Computed values

Q: What does r²SCAN give for hexagonal Zn5Mg2 (P6/mmm) (ISPIN = 1)?
A: The density is 5.53 g/cm³, the cohesive energy is 1.57 eV/atom and the states at Fermi level is 0.32 per eV per atom.

Q: What does r²SCAN+U give for CrVMoO7 (P-1)?
A: The density is 3.70 g/cm³ and the energy above competing phases is 5 meV/atom.

Q: What does r²SCAN+U give for trigonal V7Ga8YO24 (P-3m1)?
A: The density is 5.45 g/cm³ and the energy above competing phases is 59 meV/atom.

Q: What does r²SCAN give for orthorhombic ZnPtBa (Pnma)?
A: The density is 8.63 g/cm³, the energy above competing phases is 51 meV/atom, the cohesive energy is 3.75 eV/atom and the states at Fermi level is 0.32 per eV per atom.

Task: estimate the r²SCAN result for orthorhombic Nb16Ba3O23 (Cmmm).
Answer: density 6.90 g/cm³, energy above competing phases -6 meV/atom, cohesive energy 6.78 eV/atom and states at Fermi level 0.17 per eV per atom

Task: estimate the rev-vdW-DF2 result for triclinic InSb7P8O32 (P1) (ISPIN = 1).
Answer: density 4.39 g/cm³

Q: What does r²SCAN+rVV10 give for tetragonal CuAg2PSe4 (I-42m)?
A: The density is 5.65 g/cm³, the energy above competing phases is 64 meV/atom and the cohesive energy is 3.21 eV/atom.

Q: What does r²SCAN give for cubic CaSiF6 (Fm-3m)?
A: The density is 2.48 g/cm³, the energy above competing phases is -60 meV/atom and the cohesive energy is 5.27 eV/atom.
In the lab, CaSiF6 (phase not stated) shows a density of 2.66 g/cm³ (291 K).

Task: estimate the r²SCAN result for rhombohedral Ti5C3As2 (R-3m).
Answer: density 5.60 g/cm³, energy above competing phases 6 meV/atom, cohesive energy 6.21 eV/atom and states at Fermi level 0.60 per eV per atom

Q: What does HSE06 give for orthorhombic GaNdBaO4 (P212121)?
A: The density is 6.66 g/cm³ and the energy above competing phases is 9 meV/atom.

Q: What does r²SCAN give for hexagonal Fe3MnZr2 (P63/mmc)?
A: The density is 7.34 g/cm³, the energy above competing phases is 23 meV/atom, the cohesive energy is 4.94 eV/atom and the states at Fermi level is 0.38 per eV per atom.

Task: estimate the r²SCAN result for rhombohedral perovskite CuLaO3.
Answer: density 7.24 g/cm³ and cohesive energy 5.54 eV/atom

Task: estimate the r²SCAN result for tetragonal Pt2Fe (I4/mmm).
Answer: density 17.18 g/cm³, energy above competing phases 4 meV/atom, cohesive energy 5.63 eV/atom and states at Fermi level 0.57 per eV per atom

Task: estimate the r²SCAN result for tetragonal Pd7MnCa2P3 (I-4m2).
Answer: density 7.39 g/cm³, energy above competing phases -15 meV/atom, cohesive energy 4.40 eV/atom and states at Fermi level 0.33 per eV per atom

Task: estimate the r²SCAN+U result for triclinic FeLaCaSbO6 (P1).
Answer: density 5.94 g/cm³ and energy above competing phases 21 meV/atom

Task: estimate the r²SCAN result for rhombohedral Hf3N (R-3c).
Answer: density 13.16 g/cm³, energy above competing phases 23 meV/atom, cohesive energy 7.00 eV/atom and states at Fermi level 0.66 per eV per atom

Q: What does r²SCAN+rVV10 give for rhombohedral GdBN2 (R-3c)?
A: The density is 7.16 g/cm³, the energy above competing phases is -14 meV/atom and the cohesive energy is 6.68 eV/atom.
In experiments on it, the density is 7.06 g/cm³ (rhombohedral, X-ray density, X-ray diffraction).

Q: What does r²SCAN give for monoclinic Al3Pt2Ca (C2/m)?
A: The density is 7.78 g/cm³, the energy above competing phases is 37 meV/atom, the cohesive energy is 5.04 eV/atom and the states at Fermi level is 0.33 per eV per atom.

Q: What does r²SCAN+rVV10 give for In2MoO6 (P42/mnm)?
A: The density is 6.37 g/cm³, the energy above competing phases is 47 meV/atom and the cohesive energy is 5.10 eV/atom.

Q: What does r²SCAN give for monoclinic Ga2Sr3P4 (C2/c)?
A: The density is 3.89 g/cm³, the energy above competing phases is -13 meV/atom and the cohesive energy is 3.79 eV/atom.
In the lab, it shows a density of 3.931 g/cm³ (monoclinic, single crystal, 200 K, X-ray density).

Task: estimate the r²SCAN result for orthorhombic Fe2SmB6 (Immm).
Answer: density 6.63 g/cm³, energy above competing phases 47 meV/atom and states at Fermi level 0.26 per eV per atom

Task: estimate the r²SCAN+rVV10 result for tetragonal Bi2SrLi2 (P4/nmm).
Answer: density 6.48 g/cm³, energy above competing phases 11 meV/atom, cohesive energy 2.82 eV/atom and states at Fermi level 0.28 per eV per atom

Q: What does r²SCAN+rVV10 give for CsCl-type CaPd (Pm-3m)?
A: The density is 5.76 g/cm³, the cohesive energy is 3.97 eV/atom and the states at Fermi level is 0.324 per eV per atom.

Task: estimate the r²SCAN result for orthorhombic CoFe2 (Cmcm).
Answer: density 8.22 g/cm³, energy above competing phases 0 meV/atom, cohesive energy 4.85 eV/atom and states at Fermi level 0.35 per eV per atom

Task: estimate the r²SCAN+rVV10 result for hexagonal CsScSe2O6 (P63).
Answer: density 4.24 g/cm³, energy above competing phases 11 meV/atom and cohesive energy 4.68 eV/atom

Q: What does r²SCAN give for monoclinic Pd4MgCs7I24 (Cm)?
A: The density is 4.86 g/cm³, the energy above competing phases is 45 meV/atom, the cohesive energy is 2.37 eV/atom and the states at Fermi level is 0.08 per eV per atom.

Task: estimate the r²SCAN result for Hf3AuN (Cmcm).
Answer: density 14.72 g/cm³, energy above competing phases -60 meV/atom, cohesive energy 6.58 eV/atom and states at Fermi level 0.53 per eV per atom

Q: What does HSE06 give for monoclinic W2AgTmO8 (P2/c)?
A: The density is 8.37 g/cm³ and the energy above competing phases is 35 meV/atom.

Q: What does vdW-DF-cx give for trigonal Bi2Ge2Se5 (P-3m1)?
A: The density is 6.95 g/cm³ and the energy above competing phases is 8 meV/atom.

Task: estimate the r²SCAN result for tetragonal SnBa3N (P4/mmm).
Answer: density 5.32 g/cm³, energy above competing phases 63 meV/atom, cohesive energy 3.52 eV/atom and states at Fermi level 0.61 per eV per atom

Q: What does r²SCAN+rVV10 give for hexagonal GeSb4Te7 (P-3m1)?
A: The density is 6.35 g/cm³, the energy above competing phases is 2 meV/atom and the cohesive energy is 2.85 eV/atom.
In the lab, GeSb4Te7 (P-3m1) shows a density of 6.503 g/cm³ (trigonal, calculated from lattice parameters).

Q: What does r²SCAN+rVV10 give for rhombohedral CuSiAsTe (R3m)?
A: The density is 5.28 g/cm³, the energy above competing phases is 96 meV/atom, the cohesive energy is 3.64 eV/atom and the states at Fermi level is 0.24 per eV per atom.